Calculated properties

When KLi2F3(1 0 0) in I4/mmm (9.4 Å thick layer) is calculated with r2SCAN meta-GGA, the electron affinity (EA) is 0.52 eV.

When TaNbNi2Si4 in P4mm is calculated with DFT (PBEsol), the net magnetization is 0.05 μB per atom.

When NaHoS2(10-10) in R-3m (4.5 Å thick layer) is calculated with DFT (PBEsol) (remark: not the ground state), the workfunction is 4.53 eV.

When a neutral Ge vacancy (site 4 of 4) in Ba3Ir4Ge16 in Fmmm (relative to the pure elements, supercell of 46 atoms) is calculated with rev-vdW-DF2 (remark: doubtful: it includes the strain energy of another functional's geometry), the formation enthalpy is 1.40 eV.

When a (100) film of RuB2 (about 10 Å thick) is calculated with rVV10, the workfunction is 5.19 eV.

When a substitutional Ta impurity at the Zr site (site 2 of 3) in Zr5Ti2N7 in I4/mmm (10% Ta doping) is calculated with DFT (PBEsol), the electronic density of states near the Fermi level (within about 0.4 eV) is 0.391 states/eV per atom.

We ran DFT (PBEsol) on a substitutional Bi impurity at the Ge site in Pt2Ge in I4/mmm (1 in every 8 substituted) and found that its substitution energy E_sub is 1.83 eV.

When Sc6RuGa2 in P-62m is calculated with DFT-LDA (remark: doubtful: it includes the strain energy of another functional's geometry), the E_f is -0.47 eV/atom.

We ran TASK on Rh2In3 in P-3m1 and found that its electronic density of states near the Fermi level (within about 0.2 eV) is 0.566 states/eV per atom.

When ordered Sn0.5Ge0.5Se0.125S0.125Te0.75 in P-1 is calculated with AM05 (remark: doubtful: it includes the strain energy of another functional's geometry), the energy of mixing ΔE_mix (reference states: Sn2Ge2SeTe3 and Sn2Ge2STe3, both in space group C2/m) is 0.765 meV/atom.

We ran TM on the (010) surface of Cu2ZnSiSSe3 in Cm (15.4 Å film) and found that its ionization energy is 5.29 eV.

We ran PET-OMAD-S (machine-learned potential) on the (11-20) surface of Ba2TlPCl2 in P-6m2 (8.9 Å film) and found that its surface energy γ is 0.33 J m⁻².